Calculated properties

| Formula | Space group | Case | Theory | Remark | Result |
|---|---|---|---|---|---|
| ordered BeSn0.5Ge0.5As2 | I-4 | under biaxial strain of -1% in the (001) plane | DFT-r2SCAN | - | elastic strain energy 1.826 meV/atom; average in-plane stress (tensile positive) -1.415 GPa |
| La4Se3SCl4 | Pm | under biaxial strain of -1.2% in the (001) plane | DFT-r2SCAN | - | elastic strain energy 2.678 meV/atom; average in-plane stress (tensile positive) -1.447 GPa |
| KTaAs2 | I-42d | under biaxial strain of +0.8% in the (001) plane | r2SCAN+SOC | - | elastic strain energy 0.446 meV/atom; average in-plane stress (tensile positive) 0.266 GPa |
| BaMgZrSe4 | P4/nbm | +2.4% biaxial strain in the (001) plane | PET-OMat-S (machine-learned potential) | - | elastic strain energy 5.244 meV/atom; average in-plane stress (tensile positive) 1.011 GPa |
| ordered CaMgAu2Al0.5Ga0.5 | C222 | under biaxial strain of -3% in the (010) plane | PET-OMat-S (machine-learned potential) | - | elastic strain energy 7.602 meV/atom; average in-plane stress (tensile positive) -1.924 GPa |
| ordered In0.5Al0.5N | R3m | (10-10) biaxial strain, ε_∥ = +1.6%, ε_⊥ = 0 | PBEsol+D3 | - | elastic strain energy 7.928 meV/atom; average in-plane stress (tensile positive) 5.890 GPa |
| 2H-tungsten diselenide | - | under uniaxial strain of +3% in the [11-20] direction, other dimensions fixed | PET-OMAD-S+D3(BJ) (machine-learned potential) | - | elastic strain energy 10.72 meV/atom; uniaxial stress (tension positive) 5.909 GPa |
| YSH | P-6m2 | under biaxial strain of +0.8% in the (11-20) plane | DFT-PBEsol | - | elastic strain energy 1.218 meV/atom; average in-plane stress (tensile positive) 1.768 GPa |
| Cs2SeI4 | I4/mmm | under biaxial strain of -2.4% in the (001) plane | DFT-r2SCAN | - | elastic strain energy 2.657 meV/atom; average in-plane stress (tensile positive) -0.363 GPa |
| SrNiTeO6 | P312 | +3.6% biaxial strain in the (0001) plane | r2SCAN+rVV10 | - | elastic strain energy 28.40 meV/atom; average in-plane stress (tensile positive) 9.401 GPa |
| CdHg5S2Se4 | P1 | under biaxial strain of +0.5% in the (001) plane | r2SCAN+D3(BJ) | - | elastic strain energy 0.303 meV/atom; average in-plane stress (tensile positive) 0.340 GPa |
| RuO2 | P42/mnm | +1.5% biaxial strain in the (110) plane | GFN1-xTB (tight binding) | - | elastic strain energy 4.801 meV/atom; average in-plane stress (tensile positive) 4.708 GPa |
| B1 strontium oxide | - | under uniaxial strain of -2.4% in the [111] direction, other dimensions fixed | r2SCAN+D4 | - | elastic strain energy 5.220 meV/atom; uniaxial stress (tension positive) -4.099 GPa |
| SnTaNbO6 | Cm | +1% biaxial strain in the (001) plane | DFT-r2SCAN | - | elastic strain energy 1.639 meV/atom; average in-plane stress (tensile positive) 1.787 GPa |
| rhombohedral barium titanate | - | uniaxial strain ε = +0.5% along [11-20] | DFT-r2SCAN | - | elastic strain energy 0.097 meV/atom; uniaxial stress (tension positive) 0.656 GPa |
| wurtzite-derived Mg2SbN3 | - | uniaxial strain ε = -2.4% along [001] | DFT-r2SCAN | - | elastic strain energy 3.668 meV/atom; uniaxial stress (tension positive) -3.350 GPa |
| wurtzite zinc oxide | P6_3mc | under uniaxial strain of +2% in the [11-20] direction, other dimensions fixed | DFT-r2SCAN | - | elastic strain energy 3.048 meV/atom; uniaxial stress (tension positive) 4.105 GPa |
| cubic zinc selenide | - | uniaxial strain ε = +1.5% along [110] | PET-OMat-S+D3(BJ) (machine-learned potential) | - | elastic strain energy 1.160 meV/atom; uniaxial stress (tension positive) 1.097 GPa |
| ordered GaP0.5As0.5 | P3m1 | [11-20]–[1-100] shear strain: +2.25% | MACE-MPA-0+D3(BJ) (machine-learned potential) | - | elastic strain energy 1.230 meV/atom; shear stress component 0.807 GPa |
| BeAg2TiS4 | I-42m | uniaxial strain ε = -3% along [100] | r2SCAN+rVV10 | - | elastic strain energy 1.944 meV/atom; uniaxial stress (tension positive) -0.996 GPa |
| Pb3Sn3S2Se4 | P-3m1 | uniaxial strain ε = +0.75% along [1-100] | DFT-r2SCAN | - | elastic strain energy 0.305 meV/atom; uniaxial stress (tension positive) 0.469 GPa |
| rubidium hexafluorotantalate | Fm-3m | uniaxial strain ε = +2% along [111] | DFT-PBEsol | - | elastic strain energy 0.132 meV/atom; uniaxial stress (tension positive) 0.082 GPa |
| AlB2PAs2 | Imm2 | uniaxial strain ε = +1.2% along [010] | PET-OMat-S (machine-learned potential) | - | elastic strain energy 1.419 meV/atom; uniaxial stress (tension positive) 2.387 GPa |
| ZnCN2 | I-42d | -0.5% uniaxial strain along [110] | PET-OMAD-S+D3(BJ) (machine-learned potential) | - | elastic strain energy 0.052 meV/atom; uniaxial stress (tension positive) -0.259 GPa |
| Pb2CdSnTe4 | P4mm | -2.4% biaxial strain in the (110) plane, other dimensions held | PET-OMAD-S (machine-learned potential) | - | elastic strain energy 15.00 meV/atom; average in-plane stress (tensile positive) -3.445 GPa |
| diamond (carbon) | - | uniaxial strain ε = +1.2% along [111] | MACE-MPA-0 (machine-learned potential) | - | elastic strain energy 2.584 meV/atom; uniaxial stress (tension positive) 11.90 GPa |
| Sn3Pt2S8Se2 | P3m1 | uniaxial strain ε = -1.5% along [11-20] | DFT (LDA) | doubtful: it relaxed to a cell whose proportions differ from the given one's by over 8% | elastic strain energy 1.771 meV/atom; uniaxial stress (tension positive) -1.900 GPa |
| CaZrIr2 | P4/mmm | under biaxial strain of -1.5% in the (001) plane | SOGGA | - | elastic strain energy 6.955 meV/atom; average in-plane stress (tensile positive) -3.854 GPa |
| stannite-type CZTSe | - | under biaxial strain of +2% in the (110) plane | DFT (LDA) | - | elastic strain energy 6.336 meV/atom; average in-plane stress (tensile positive) 2.371 GPa |
| CdZn4S5 | R3m | +5.4% shear strain between [0001] and [11-20] | Stillinger-Weber (force field) | - | elastic strain energy 4.944 meV/atom; shear stress component 1.485 GPa |
| GaBP2 | P-4m2 | +2.4% biaxial strain in the (110) plane, other dimensions held | PET-OMat-S (machine-learned potential) | - | elastic strain energy 14.18 meV/atom; average in-plane stress (tensile positive) 5.635 GPa |
| MgCu2GeSe4 | I-42m | under uniaxial strain of +3% in the [001] direction, other dimensions fixed | PET-OMat-S (machine-learned potential) | - | elastic strain energy 4.772 meV/atom; uniaxial stress (tension positive) 2.155 GPa |